DFT results

## CdMg3F8 in Pmmm
GGA-PBE results
volume: 13 Å³/atom